Simulation summary

an O vacancy with added H and F near the interface of amorphous SiO2 on amorphous InGaZnO4, 3.3 Å into the amorphous InGaZnO4 from interface 1 by r²SCAN (remark: one site in one model; shallow levels aren't counted) -> stable charge across the gap of amorphous InGaZnO4 2 e